Formula & Symmetry & Case & Theory & Result \\
\hline
Ta3W2Mo & Cmmm & (010) slab, 13.6 Å film & PBEsol & work function 4.76 eV \\
MgLa2P2 & - & (100) surface slab, about 12 Å thick (on the ordered crystal's own axes) & optPBE-vdW & D(E) averaged from about 0.2 eV below to about 0.2 eV above EF 0.482 states/eV per atom \\